First-principles data

rev-vdW-DF2 run on the reaction SiFI* → SiF* + I* on Si/Ti-terminated C54-TiSi2(131) (axes a < b < c) (remark: not checked against measurements) finished: ΔE of reaction with adsorbates at infinite separation = -0.24 eV
rev-vdW-DF2 run on reaction Ti(N(CH3)2)3(Cp)* → Ti(CH3NCH2)(N(CH3)2)2(Cp)* + H* on Al-terminated Al3Ti(110) (remark: this method puts whole depositions too far uphill) finished: ΔE of reaction with adsorbates at infinite separation = 0.38 eV
optB88-vdW//rev-vdW-DF2 run on elementary step C2H2_ad → 2 CH_ad on Si-terminated NbSi2(10-12) (remark: not checked against measurements) finished: ΔE of reaction with adsorbates at infinite separation = -0.40 eV
optB88-vdW//rev-vdW-DF2 run on dissociation of adsorbed CH3NC(CH3)(O)NCH3 into adsorbed N,N'-dimethylacetamidinate and O on Ni(111), Me-amd: N,N'-dimethylacetamidinate (remark: not checked against measurements) finished: ΔE of reaction with adsorbates at infinite separation = -1.31 eV
r2SCAN+rVV10//rev-vdW-DF2 run on Si(CH3)2(OH)(ads) → Si(CH3)(OH)(ads) + CH3(ads) on W(110) (remark: not checked against measurements) finished: ΔE of reaction with adsorbates at infinite separation = -0.51 eV
optB88-vdW//rev-vdW-DF2 run on surface reaction SiH2Br_ads → SiH2_ads + Br_ads on single-crystal Mo(110) (remark: not checked against measurements) finished: ΔE of reaction with adsorbates at infinite separation = -1.19 eV
r2SCAN+rVV10//rev-vdW-DF2 run on reaction step Ta(NH2)I(ad) → Ta(HI)(NH)(ad) over ε-TaN(10-11) with nitrogen termination (remark: this method puts whole depositions too far uphill) finished: ΔE of reaction with adsorbates at infinite separation = 1.93 eV
r2SCAN+rVV10//rev-vdW-DF2 run on RhCl(PF3)(ads) → RhCl(ads) + PF3(ads) on Rh(211) (remark: this method puts whole depositions too far uphill; the slab's lower magnetic state isn't used) finished: ΔE of reaction with adsorbates at infinite separation = -0.26 eV